| formula | symmetry | system | functional | remark | ρ0↑ (↑ = spin parallel to the starting moments) [μΩ cm] | residual electrical resistivity of the down-spin subband alone (initial moments taken as spin up) [μΩ cm] |
|---|---|---|---|---|---|---|
| Co | P63/mmc, no. 194 | O atoms dispersed at random in the lattice interstices, concentration of 6.2 per 100 lattice sites, magnetic moments initialized parallel, no lattice vibrations, isotropic average | PBEsol + Kubo-Greenwood | not checked against measurements | 170 | 110 |